Hf2NbMoSi4 (hafnium niobium molybdenum silicide) in Pmmm was studied in PET-OMAD-S (machine-learned potential), where its lowest optical-branch frequency at the BZ center (negative for an imaginary mode) equals -100.2 cm-1.

Within WC, Ba2TiPbO6 (barium titanium lead oxide) in Fm-3m is found to have a lowest optical-branch frequency at the BZ center (negative for an imaginary mode) of -55.80 cm-1.

SrGa2Al2 intermetallic in Imm2 was studied in PET-MAD-S 1.6 (machine-learned potential), where its lowest optical-branch frequency at the BZ center (negative for an imaginary mode) equals 55.34 cm-1.

Within PET-OMat-S (machine-learned potential), MnCoPtNi intermetallic in Pmmm is found to have a lowest optical-branch frequency at the BZ center (negative for an imaginary mode) of 143.4 cm-1.

Within PBEsol, monoclinic NaOH in P21/m is found to have a lowest optical-branch frequency at the BZ center (negative for an imaginary mode) of -372.0 cm-1, a ⟨ε∞⟩ of 2.437 and a n∞ (orientational average) of 1.561. Measurements on NaOH (orthorhombic, Cmcm) find a refractive index of 1.47 (at 589 nm, middle principal value).

TaFe2 intermetallic in Fd-3m was studied in PBEsol, where its lowest optical-branch frequency at the BZ center (negative for an imaginary mode) equals 133.6 cm-1.

Within PBE, an isolated sheet of Ge2SSe (+0.5% equibiaxial in-plane strain) (remark: doubtful: it relaxed to a cell whose proportions differ from the given one's by over 8%) is found to have a lowest optical-branch frequency at the BZ center (negative for an imaginary mode) of 78.31 cm-1.

Within PBE, Sn3Ge3Pb4 in Imm2 is found to have a lowest optical-branch frequency at the BZ center (negative for an imaginary mode) of 14.55 cm-1.

Within PBEsol, InGaP2 (indium gallium phosphide) in P3m1 (ε_biax = -1.2% in the (0001) plane) is found to have a lowest optical-branch frequency at the BZ center (negative for an imaginary mode) of 59.69 cm-1.

In2GaAsSb2 in P3m1 (at a pressure of 3 GPa) was studied in PBE, where its lowest optical-branch frequency at the BZ center (negative for an imaginary mode) equals 29.09 cm-1.

TiMo3 intermetallic in R-3m was studied in MACE-MPA-0 (machine-learned potential), where its lowest optical-branch frequency at the BZ center (negative for an imaginary mode) equals 177.1 cm-1.

Within PET-OMat-S (machine-learned potential), w-aluminum nitride is found to have a lowest optical-branch frequency at the BZ center (negative for an imaginary mode) of 231.0 cm-1.

Within MACE-MPA-0 (machine-learned potential), Ta3RuC2 (tantalum ruthenium carbide) in P6_3/mmc is found to have a lowest optical-branch frequency at the BZ center (negative for an imaginary mode) of 40.30 cm-1.

Au3Cu5In8 intermetallic in P-3m1 was studied in SevenNet-0 (machine-learned potential), where its lowest optical-branch frequency at the BZ center (negative for an imaginary mode) equals 22.05 cm-1.

Within PW91, L10 PdZn is found to have a lowest optical-branch frequency at the BZ center (negative for an imaginary mode) of 148.8 cm-1.

Within PET-OMat-S (machine-learned potential), NbMoGe2Si2 in F222 is found to have a lowest optical-branch frequency at the BZ center (negative for an imaginary mode) of 127.6 cm-1.

Within PBE+D3(BJ), AsTaBr8 in P2/m (same cell size and shape as SbTaBr8) is found to have a lowest optical-branch frequency at the BZ center (negative for an imaginary mode) of -72.55 cm-1.

Within PBE, Ta2MoIn intermetallic in Fm-3m is found to have a lowest optical-branch frequency at the BZ center (negative for an imaginary mode) of 69.02 cm-1.

Within revPBE, ZrGeN2 in R-3m is found to have a lowest optical-branch frequency at the BZ center (negative for an imaginary mode) of -151.3 cm-1.

La2Au4AgIn intermetallic in R-3m was studied in MACE-MPA-0 (machine-learned potential) (remark: doubtful: it relaxed to a cell whose proportions differ from the given one's by over 8%), where its lowest optical-branch frequency at the BZ center (negative for an imaginary mode) equals 22.54 cm-1.

Within MACE-MPA-0 (machine-learned potential), Fe8Co5Ni3 intermetallic in P2/m (remark: doubtful: it relaxed to a cell whose proportions differ from the given one's by over 8%) is found to have a lowest optical-branch frequency at the BZ center (negative for an imaginary mode) of 76.76 cm-1.

Within PBE, TaNbC (tantalum niobium carbide) in P3m1 is found to have a lowest optical-branch frequency at the BZ center (negative for an imaginary mode) of 143.2 cm-1.

Within PBE, CsPbCl2Br in P4/mmm is found to have a lowest optical-branch frequency at the BZ center (negative for an imaginary mode) of -26.35 cm-1.

Within PBEsol, niobia in C2/m is found to have a lowest optical-branch frequency at the BZ center (negative for an imaginary mode) of 85.33 cm-1.

Within PBE, Tl in P63/mmc is found to have a lowest optical-branch frequency at the BZ center (negative for an imaginary mode) of 31.66 cm-1.

B3PAsSb in P3m1 was studied in PBEsol, where its lowest optical-branch frequency at the BZ center (negative for an imaginary mode) equals 101.5 cm-1.

zinc germanium nitride in P3m1 (+1.6% uniaxial deformation along [11-20]) was studied in LDA, where its lowest optical-branch frequency at the BZ center (negative for an imaginary mode) equals 118.5 cm-1.

Within PET-OMat-S (machine-learned potential), ThGa12 intermetallic in Fm-3m is found to have a lowest optical-branch frequency at the BZ center (negative for an imaginary mode) of -80.07 cm-1.

Within PBE, In2Ga2AlSb5 in R3m (+0.75% biaxial strain in the (0001) plane) is found to have a lowest optical-branch frequency at the BZ center (negative for an imaginary mode) of 27.23 cm-1.

Within PET-OMat-S (machine-learned potential), InBPAs in Pmm2 is found to have a lowest optical-branch frequency at the BZ center (negative for an imaginary mode) of 85.03 cm-1.

In3BP4 in P-43m was studied in PBE+D3, where its lowest optical-branch frequency at the BZ center (negative for an imaginary mode) equals 68.57 cm-1.

Within PBE, La3Sn intermetallic in Pm-3m is found to have a lowest optical-branch frequency at the BZ center (negative for an imaginary mode) of 72.47 cm-1.